First-principles data

scalar-relativistic r2SCAN predicts that the K + I system (two neutral atoms in free space) (lowest state found, referenced to the free atoms) (remark: not checked against measurements) has a pair potential V(r) at r = 2 Å of 4.058 eV, a pair potential V(r) at r = 2.2 Å of 0.242 eV, a pair potential V(r) at r = 2.4 Å of -1.856 eV and a pair potential V(r) at r = 2.6 Å of -2.936 eV. scalar-relativistic PBE0 predicts that the C + Ca system (two neutral atoms in free space) (lowest state found, referenced to the free atoms) (remark: not checked against measurements) has a pair potential V(r) at r = 0.1 Å of 8946.8 eV, a pair potential V(r) at r = 0.125 Å of 6293.7 eV, a pair potential V(r) at r = 0.15 Å of 4658.2 eV, a pair potential V(r) at r = 0.2 Å of 2781.4 eV, a pair potential V(r) at r = 0.25 Å of 1765.6 eV and a pair potential V(r) at r = 0.3 Å of 1171.9 eV. scalar-relativistic MP2 gives the Li + I system (two neutral atoms in free space) (lowest state found, referenced to the free atoms) (remark: not checked against measurements) a pair potential V(r) at r = 0.4 Å of 671.9 eV, a pair potential V(r) at r = 0.45 Å of 502.9 eV, a pair potential V(r) at r = 0.5 Å of 384.3 eV, a pair potential V(r) at r = 0.6 Å of 230.1 eV, a pair potential V(r) at r = 0.7 Å of 140.4 eV and a pair potential V(r) at r = 0.8 Å of 88.10 eV. scalar-relativistic ωB97M-V gives the Al + Pd system (two neutral atoms in free space) (lowest state found, referenced to the free atoms) (remark: not checked against measurements) a pair potential V(r) at r = 1.1 Å of 59.89 eV, a pair potential V(r) at r = 1.2 Å of 36.47 eV, a pair potential V(r) at r = 1.3 Å of 21.94 eV, a pair potential V(r) at r = 1.4 Å of 12.82 eV, a pair potential V(r) at r = 1.5 Å of 7.020 eV and a pair potential V(r) at r = 1.6 Å of 3.295 eV. scalar-relativistic MP2 predicts that an isolated pair of neutral C and P atoms (lowest electronic state found, relative to the separate atoms) (remark: not checked against measurements) has a pair potential V(r) at r = 0.7 Å of 96.32 eV, a pair potential V(r) at r = 0.8 Å of 61.63 eV, a pair potential V(r) at r = 0.9 Å of 36.23 eV, a pair potential V(r) at r = 1 Å of 18.93 eV, a pair potential V(r) at r = 1.1 Å of 7.880 eV and a pair potential V(r) at r = 1.2 Å of 1.234 eV. scalar-relativistic MP2 predicts that the Ne + Sb system (two neutral atoms in free space) (lowest state found, referenced to the free atoms) (remark: not checked against measurements) has a pair potential V(r) at r = 3 Å of 0.118 eV and a pair potential V(r) at r = 3.25 Å of 0.047 eV. scalar-relativistic PBE0 predicts that the N + Ge system (two neutral atoms in free space) (lowest state found, referenced to the free atoms) (remark: not checked against measurements) has a pair potential V(r) at r = 0.4 Å of 888.0 eV, a pair potential V(r) at r = 0.45 Å of 626.4 eV, a pair potential V(r) at r = 0.5 Å of 451.9 eV, a pair potential V(r) at r = 0.6 Å of 250.6 eV, a pair potential V(r) at r = 0.7 Å of 148.2 eV and a pair potential V(r) at r = 0.8 Å of 90.34 eV. scalar-relativistic LDA predicts that the Cd + Bi system (two neutral atoms in free space) (lowest state found, referenced to the free atoms) (remark: not checked against measurements) has a pair potential V(r) at r = 0.9 Å of 538.4 eV, a pair potential V(r) at r = 1 Å of 343.3 eV and a pair potential V(r) at r = 1.1 Å of 221.0 eV. scalar-relativistic MP2 predicts that the Ni + Se system (two neutral atoms in free space) (lowest state found, referenced to the free atoms) (remark: not checked against measurements) has a pair potential V(r) at r = 0.25 Å of 9768.0 eV, a pair potential V(r) at r = 0.8 Å of 284.7 eV, a pair potential V(r) at r = 0.9 Å of 163.1 eV, a pair potential V(r) at r = 1 Å of 95.39 eV, a pair potential V(r) at r = 1.1 Å of 56.72 eV and a pair potential V(r) at r = 1.2 Å of 33.18 eV. scalar-relativistic CCSD(T) gives the Na + Pb system (two neutral atoms in free space) (lowest state found, referenced to the free atoms) (remark: not checked against measurements) a pair potential V(r) at r = 0.8 Å of 289.3 eV. scalar-relativistic LDA gives the Ga + Kr system (two neutral atoms in free space) (lowest state found, referenced to the free atoms) (remark: not checked against measurements) a pair potential V(r) at r = 0.25 Å of 11272.0 eV, a pair potential V(r) at r = 0.3 Å of 7309.9 eV, a pair potential V(r) at r = 0.35 Å of 4864.0 eV, a pair potential V(r) at r = 0.4 Å of 3396.1 eV, a pair potential V(r) at r = 0.45 Å of 2429.4 eV and a pair potential V(r) at r = 0.5 Å of 1769.8 eV. scalar-relativistic r2SCAN predicts that the Cl + Ba system (two neutral atoms in free space) (lowest state found, referenced to the free atoms) (remark: not checked against measurements) has a pair potential V(r) at r = 1.2 Å of 82.22 eV, a pair potential V(r) at r = 1.3 Å of 55.97 eV, a pair potential V(r) at r = 1.4 Å of 37.83 eV, a pair potential V(r) at r = 1.5 Å of 25.18 eV, a pair potential V(r) at r = 1.6 Å of 16.14 eV and a pair potential V(r) at r = 1.8 Å of 5.127 eV. scalar-relativistic PBE0 gives the S + Kr system (two neutral atoms in free space) (lowest state found, referenced to the free atoms) (remark: not checked against measurements) a pair potential V(r) at r = 1.8 Å of 3.596 eV, a pair potential V(r) at r = 2 Å of 1.680 eV, a pair potential V(r) at r = 2.2 Å of 1.096 eV, a pair potential V(r) at r = 2.4 Å of 0.960 eV, a pair potential V(r) at r = 2.6 Å of 0.466 eV and a pair potential V(r) at r = 2.8 Å of 0.218 eV. scalar-relativistic MP2 predicts that the Sc + Rb system (two neutral atoms in free space) (lowest state found, referenced to the free atoms) (remark: not checked against measurements) has a pair potential V(r) at r = 0.9 Å of 207.8 eV, a pair potential V(r) at r = 1 Å of 137.0 eV, a pair potential V(r) at r = 1.1 Å of 93.88 eV, a pair potential V(r) at r = 1.2 Å of 64.91 eV, a pair potential V(r) at r = 1.3 Å of 45.39 eV and a pair potential V(r) at r = 1.4 Å of 31.99 eV. scalar-relativistic Hartree-Fock gives the Ir + Hg system (two neutral atoms in free space) (lowest state found, referenced to the free atoms) (remark: not checked against measurements; lacks spin-orbit coupling, which matters here) a pair potential V(r) at r = 2 Å of 5.838 eV, a pair potential V(r) at r = 2.2 Å of 2.327 eV, a pair potential V(r) at r = 2.4 Å of 0.863 eV and a pair potential V(r) at r = 2.6 Å of 0.320 eV. scalar-relativistic CCSD(T) predicts that the Li + Zr system (two neutral atoms in free space) (lowest state found, referenced to the free atoms) (remark: not checked against measurements) has a pair potential V(r) at r = 2.4 Å of -0.453 eV. scalar-relativistic Hartree-Fock predicts that the Mg + Zn system (two neutral atoms in free space) (lowest state found, referenced to the free atoms) (remark: not checked against measurements) has a pair potential V(r) at r = 0.5 Å of 718.1 eV, a pair potential V(r) at r = 0.6 Å of 416.9 eV, a pair potential V(r) at r = 0.7 Å of 255.8 eV, a pair potential V(r) at r = 0.8 Å of 154.8 eV, a pair potential V(r) at r = 0.9 Å of 94.11 eV and a pair potential V(r) at r = 1 Å of 59.12 eV. scalar-relativistic LDA predicts that the Tc + Pb system (two neutral atoms in free space) (lowest state found, referenced to the free atoms) (remark: not checked against measurements) has a pair potential V(r) at r = 0.4 Å of 7957.3 eV, a pair potential V(r) at r = 0.45 Å of 5555.1 eV, a pair potential V(r) at r = 0.5 Å of 3987.9 eV, a pair potential V(r) at r = 0.6 Å of 2205.4 eV, a pair potential V(r) at r = 0.7 Å of 1279.4 eV and a pair potential V(r) at r = 0.8 Å of 755.7 eV. scalar-relativistic CCSD(T) gives the As + Pd system (two neutral atoms in free space) (lowest state found, referenced to the free atoms) (remark: not checked against measurements) a pair potential V(r) at r = 1.6 Å of 7.213 eV, a pair potential V(r) at r = 1.8 Å of 0.940 eV, a pair potential V(r) at r = 2 Å of -1.225 eV and a pair potential V(r) at r = 2.2 Å of -1.664 eV. scalar-relativistic r2SCAN predicts that the Kr + Pd system (two neutral atoms in free space) (lowest state found, referenced to the free atoms) (remark: not checked against measurements) has a pair potential V(r) at r = 0.3 Å of 10031.5 eV, a pair potential V(r) at r = 0.35 Å of 6768.2 eV, a pair potential V(r) at r = 0.4 Å of 4803.4 eV, a pair potential V(r) at r = 0.45 Å of 3396.5 eV, a pair potential V(r) at r = 0.5 Å of 2429.2 eV and a pair potential V(r) at r = 0.6 Å of 1350.4 eV. scalar-relativistic r2SCAN predicts that the Co + Tc system (two neutral atoms in free space) (lowest state found, referenced to the free atoms) (remark: not checked against measurements; r2SCAN's free Co atom has a configuration that isn't the lowest in CCSD(T); r2SCAN's free Tc atom has a configuration that isn't the lowest in CCSD(T)) has a pair potential V(r) at r = 0.9 Å of 173.0 eV, a pair potential V(r) at r = 1 Å of 102.2 eV, a pair potential V(r) at r = 1.1 Å of 60.01 eV, a pair potential V(r) at r = 1.2 Å of 34.56 eV, a pair potential V(r) at r = 1.3 Å of 19.26 eV and a pair potential V(r) at r = 1.4 Å of 10.36 eV. scalar-relativistic PBE0 predicts that the Mg + Al system (two neutral atoms in free space) (lowest state found, referenced to the free atoms) (remark: not checked against measurements) has a pair potential V(r) at r = 1.4 Å of 12.48 eV, a pair potential V(r) at r = 1.5 Å of 9.435 eV, a pair potential V(r) at r = 1.6 Å of 7.076 eV, a pair potential V(r) at r = 1.8 Å of 3.836 eV, a pair potential V(r) at r = 2 Å of 1.939 eV and a pair potential V(r) at r = 2.2 Å of 0.633 eV. scalar-relativistic Hartree-Fock predicts that the Na + Rh system (two neutral atoms in free space) (lowest state found, referenced to the free atoms) (remark: not checked against measurements) has a pair potential V(r) at r = 1.1 Å of 54.74 eV, a pair potential V(r) at r = 1.2 Å of 35.40 eV, a pair potential V(r) at r = 1.3 Å of 23.31 eV, a pair potential V(r) at r = 1.4 Å of 15.88 eV, a pair potential V(r) at r = 1.5 Å of 10.88 eV and a pair potential V(r) at r = 1.6 Å of 7.392 eV. scalar-relativistic ωB97M-V gives the Tc + Ru system (two neutral atoms in free space) (lowest state found, referenced to the free atoms) (remark: not checked against measurements) a pair potential V(r) at r = 1.3 Å of 35.19 eV, a pair potential V(r) at r = 1.4 Å of 18.79 eV, a pair potential V(r) at r = 1.5 Å of 8.891 eV, a pair potential V(r) at r = 1.6 Å of 3.234 eV, a pair potential V(r) at r = 1.8 Å of -1.227 eV and a pair potential V(r) at r = 2 Å of -1.587 eV. scalar-relativistic r2SCAN predicts that an isolated pair of neutral Se and Ir atoms (lowest electronic state found, relative to the separate atoms) (remark: not checked against measurements) has a pair potential V(r) at r = 0.35 Å of 8953.6 eV, a pair potential V(r) at r = 0.4 Å of 6137.3 eV, a pair potential V(r) at r = 0.45 Å of 4331.6 eV, a pair potential V(r) at r = 0.5 Å of 3095.0 eV, a pair potential V(r) at r = 0.6 Å of 1617.7 eV and a pair potential V(r) at r = 0.7 Å of 906.5 eV. scalar-relativistic ωB97M-V gives an isolated pair of neutral Si and Zr atoms (lowest electronic state found, relative to the separate atoms) (remark: not checked against measurements) a pair potential V(r) at r = 0.2 Å of 10369.0 eV, a pair potential V(r) at r = 0.25 Å of 6366.9 eV, a pair potential V(r) at r = 0.3 Å of 4148.4 eV, a pair potential V(r) at r = 0.35 Å of 2856.4 eV, a pair potential V(r) at r = 0.4 Å of 2058.1 eV and a pair potential V(r) at r = 0.45 Å of 1514.9 eV. scalar-relativistic Hartree-Fock gives the N + Pd system (two neutral atoms in free space) (lowest state found, referenced to the free atoms) (remark: not checked against measurements) a pair potential V(r) at r = 0.15 Å of 10557.9 eV, a pair potential V(r) at r = 0.2 Å of 6193.0 eV, a pair potential V(r) at r = 0.25 Å of 3873.7 eV, a pair potential V(r) at r = 0.3 Å of 2527.1 eV, a pair potential V(r) at r = 0.35 Å of 1719.7 eV and a pair potential V(r) at r = 0.4 Å of 1217.8 eV. scalar-relativistic LDA gives an isolated pair of neutral Sn and Hf atoms (lowest electronic state found, relative to the separate atoms) (remark: not checked against measurements; lacks spin-orbit coupling, which matters here) a pair potential V(r) at r = 1.8 Å of 6.697 eV, a pair potential V(r) at r = 2 Å of 0.596 eV, a pair potential V(r) at r = 2.2 Å of -2.140 eV and a pair potential V(r) at r = 2.4 Å of -3.138 eV. scalar-relativistic r2SCAN predicts that the As + Rb system (two neutral atoms in free space) (lowest state found, referenced to the free atoms) (remark: not checked against measurements) has a pair potential V(r) at r = 1.3 Å of 47.08 eV, a pair potential V(r) at r = 1.4 Å of 31.73 eV, a pair potential V(r) at r = 1.5 Å of 21.42 eV, a pair potential V(r) at r = 1.6 Å of 14.50 eV, a pair potential V(r) at r = 1.8 Å of 6.717 eV and a pair potential V(r) at r = 2 Å of 3.156 eV. scalar-relativistic Hartree-Fock predicts that a free pair of neutral nitrogen atoms (lowest state found, referenced to the free atoms) (remark: not checked against measurements) has a pair potential V(r) at r = 0.05 Å of 10186.7 eV, a pair potential V(r) at r = 0.07 Å of 6530.9 eV, a pair potential V(r) at r = 0.1 Å of 3929.0 eV, a pair potential V(r) at r = 0.125 Å of 2774.9 eV, a pair potential V(r) at r = 0.15 Å of 2040.3 eV and a pair potential V(r) at r = 0.2 Å of 1196.9 eV. scalar-relativistic ωB97M-V predicts that the Ag + Sn system (two neutral atoms in free space) (lowest state found, referenced to the free atoms) (remark: not checked against measurements) has a pair potential V(r) at r = 1.4 Å of 46.60 eV, a pair potential V(r) at r = 1.5 Å of 29.75 eV, a pair potential V(r) at r = 1.6 Å of 18.87 eV, a pair potential V(r) at r = 1.8 Å of 6.868 eV, a pair potential V(r) at r = 2 Å of 1.664 eV and a pair potential V(r) at r = 2.2 Å of -0.556 eV. scalar-relativistic r2SCAN predicts that an isolated pair of neutral B and Sn atoms (lowest electronic state found, relative to the separate atoms) (remark: not checked against measurements) has a pair potential V(r) at r = 0.125 Å of 11358.3 eV, a pair potential V(r) at r = 0.15 Å of 8279.0 eV, a pair potential V(r) at r = 0.2 Å of 4880.6 eV, a pair potential V(r) at r = 0.25 Å of 3071.8 eV, a pair potential V(r) at r = 0.3 Å of 2018.7 eV and a pair potential V(r) at r = 0.35 Å of 1386.4 eV.